Calculated properties

At the PBEsol ΔSCF on r2SCAN+rVV10 geometries level, a surface Cu atom (bonded to H and 8 Cu, and to Si of the adsorbate; 0.1 Å above the adsorbate-free surface's top heavy atom; one of 3 alike) beside reacted SiH3(NiPr2) (split into C6H16NSi (on Cu) and H (on Cu)) on Cu(100) (clean surface) (adsorbed at a surface density of 0.99 × 10¹⁴ per cm²) (remark: its lab check passed, but had no case like this; other products may be lower) shows a Cu 2p3/2 binding energy (referenced to the Fermi level, calibrated to one measured line) of 933.03 eV and a Cu 2p3/2 BE shift from the substrate signal of 0.22 eV.